Calculations on YBiO4 (P2/c) with HSE yield a calculated band gap of 2.16 eV. With HSE, we obtain for cubic AlF3 a calculated band gap of 10.12 eV. When AlF3 (R-3c) is measured, the band gap is 11.0 eV (approximate value).